First-principles data

Task: estimate the rev-vdW-DF2 result for CdI2-type ferrous iodide.
Answer: N(E) within ~0.2 eV of EF 1.105 states/eV per atom, Fermi-surface average of vF 1.005 10⁵ m/s, electron spin polarization in an energy window around EF -96.90 % and highest spin magnetic moment among all atomic sites 3.360 μB
Experimentally, it has an ordered moment of 3.7 μB (CdI2 type, for Fe).

Task: estimate the DFT-PBEsol result for GdTiO3 (space group Pm-3m) (remark: doubtful).
Answer: N(E) within ~0.2 eV of EF 0.900 states/eV per atom and electron spin polarization in an energy window around EF -71.40 %

Q: What does DFT-PBE give for ordered Cd0.5Zn0.5Te (space group R-3m)?
A: The N(E) within ~0.2 eV of EF is 0.478 states/eV per atom and the Fermi-surface average of vF is 5.286 10⁵ m/s.

Q: What does DFT (LDA) give for PbSiGe2 (space group P-4m2) (+1.2% strain applied along the [100] axis) (remark: doubtful)?
A: The N(E) within ~0.2 eV of EF is 0.045 states/eV per atom.

Q: What does DFT (LDA) give for copper scandium oxide (CuScO2) (space group P4/mmm)?
A: The N(E) within ~0.2 eV of EF is 0.278 states/eV per atom and the Fermi-surface average of vF is 5.501 10⁵ m/s.

Q: What does DFT-r2SCAN give for RhPd (space group P4/mmm)?
A: The N(E) within ~0.2 eV of EF is 1.653 states/eV per atom and the Fermi-surface average of vF is 3.706 10⁵ m/s.

Task: estimate the PW91 result for Ti4CN3 (space group Cmmm) (ε_biax = +1% in the (100) plane).
Answer: N(E) within ~0.2 eV of EF 0.386 states/eV per atom

Task: estimate the DFT-r2SCAN result for TaReTe4 (space group P-6m2).
Answer: N(E) within ~0.2 eV of EF 0.740 states/eV per atom

Task: estimate the AM05 result for Ni3Sn2Sb2 (space group Cm).
Answer: N(E) within ~0.2 eV of EF 0.409 states/eV per atom

Task: estimate the DFT-PBE result for ordered Ge0.625Sn0.375 (space group Amm2) (at 5 GPa) (remark: doubtful).
Answer: N(E) within ~0.2 eV of EF 0.065 states/eV per atom

Task: estimate the DFT-PBE result for Sn3P2S3 (space group P-62m).
Answer: N(E) within ~0.2 eV of EF 0.502 states/eV per atom

Task: estimate the DFT-PBEsol result for Al2NiAg (space group R3m) (at the lattice parameters of Co2NiAg).
Answer: N(E) within ~0.2 eV of EF 0.386 states/eV per atom, Fermi-surface average of vF 6.052 10⁵ m/s, Drude plasma energy ħω_p averaged over directions 6.545 eV, in-plane Drude plasma frequency 6.327 eV, intraband plasma energy for polarisation parallel to the c axis 6.961 eV and ρ × λ (directional average) 8.984 10⁻¹⁶ Ω m²

Task: estimate the revPBE+D3(BJ) result for B2 AuMg (space group Pm-3m) (+2.4% strain applied along the [001] axis).
Answer: N(E) within ~0.2 eV of EF 0.274 states/eV per atom, Fermi-surface average of vF 13.51 10⁵ m/s, strain energy Es 1.081 meV atom⁻¹ and uniaxial stress σ (positive in tension) 1.212 GPa

Task: estimate the DFT (LDA) result for hexagonal niobium diboride.
Answer: N(E) within ~0.2 eV of EF 0.331 states/eV per atom and Fermi-surface average of vF 8.384 10⁵ m/s

Q: What does DFT-PBEsol give for TaCrMoC3 (space group P3m1) (ε_biax = -1% in the (0001) plane)?
A: The N(E) within ~0.2 eV of EF is 0.479 states/eV per atom, the electron spin polarization in an energy window around EF is 3.20 % and the highest spin magnetic moment among all atomic sites is 1.643 μB.

Task: estimate the DFT (LDA) result for CdRuPBi (space group R3m).
Answer: N(E) within ~0.2 eV of EF 0.597 states/eV per atom and Fermi-surface average of vF 4.677 10⁵ m/s

Q: What does DFT-r2SCAN give for Zn4SSe3 (space group Pmm2) (at 6 GPa) (remark: doubtful: the average over energy may be far from the value at the Fermi level itself, and can even change the other way)?
A: The N(E) within ~0.2 eV of EF is 0.122 states/eV per atom.

Q: What does MS2 give for LiPdGa2 (space group Fm-3m) (at 15 GPa)?
A: The N(E) within ~0.2 eV of EF is 0.216 states/eV per atom and the Fermi-surface average of vF is 10.79 10⁵ m/s.

Q: What does DFT-PBE give for Hf2ZrCN2 (space group I4mm)?
A: The N(E) within ~0.2 eV of EF is 0.236 states/eV per atom.

Task: estimate the DFT-PBEsol result for NbTaSi2 (space group Pmm2).
Answer: N(E) within ~0.2 eV of EF 0.378 states/eV per atom and Fermi-surface average of vF 6.393 10⁵ m/s

Q: What does LAK give for hexagonal PtSn (-0.5% strain applied along the [0001] axis)?
A: The N(E) within ~0.2 eV of EF is 0.334 states/eV per atom and the Fermi-surface average of vF is 10.90 10⁵ m/s.

Task: estimate the DFT-PBEsol result for TiVGeSi3 (space group C2).
Answer: N(E) within ~0.2 eV of EF 0.351 states/eV per atom

Task: estimate the DFT-PBEsol result for Ga2PSb (space group P4/mmm) (on the lattice of In2PSb).
Answer: N(E) within ~0.2 eV of EF 0.670 states/eV per atom

Task: estimate the rev-vdW-DF2 result for Pb2CuMgO4 (space group P4/mmm).
Answer: N(E) within ~0.2 eV of EF 0.129 states/eV per atom

Q: What does DFT-PBE give for Pb2CoMgO4 (space group P4/mmm)?
A: The N(E) within ~0.2 eV of EF is 0.433 states/eV per atom, the electron spin polarization in an energy window around EF is -30.30 % and the highest spin magnetic moment among all atomic sites is 0.704 μB.

Q: What does DFT-PBE give for La2FeAlO6 (space group P4/mmm) (at 4.5 GPa)?
A: The N(E) within ~0.2 eV of EF is 0.265 states/eV per atom and the electron spin polarization in an energy window around EF is -57.60 %.

Q: What does DFT-PBE give for IrPt2PdSi4 (space group Pm) (+1.5% strain applied along the [001] axis)?
A: The N(E) within ~0.2 eV of EF is 0.256 states/eV per atom, the strain energy Es is 2.099 meV atom⁻¹ and the uniaxial stress σ (positive in tension) is 2.820 GPa.

Q: What does DFT-PBE give for fcc gold?
A: The N(E) within ~0.2 eV of EF is 0.291 states/eV per atom, the Fermi-surface average of vF is 13.31 10⁵ m/s, the Drude plasma energy ħω_p averaged over directions is 8.757 eV and the ρ × λ (directional average) is 8.652 10⁻¹⁶ Ω m².
In the lab, it shows a plasma energy of 9 eV (approximate, Drude plasma energy).

Task: estimate the DFT-PBEsol result for AuTlO2 (space group R-3m).
Answer: N(E) within ~0.2 eV of EF 0.322 states/eV per atom and Fermi-surface average of vF 3.449 10⁵ m/s

Q: What does DFT-r2SCAN give for PtRu2Ni (space group P-6m2)?
A: The N(E) within ~0.2 eV of EF is 1.200 states/eV per atom and the Fermi-surface average of vF is 3.194 10⁵ m/s.

Task: estimate the DFT-r2SCAN result for AuInS2 (space group P3m1).
Answer: N(E) within ~0.2 eV of EF 0.160 states/eV per atom and Fermi-surface average of vF 3.881 10⁵ m/s

Task: estimate the DFT (LDA) result for hcp elemental silver (space group P63/mmc) (+1% strain applied along the [0001] axis).
Answer: N(E) within ~0.2 eV of EF 0.287 states/eV per atom, strain energy Es 0.613 meV atom⁻¹ and uniaxial stress σ (positive in tension) 1.598 GPa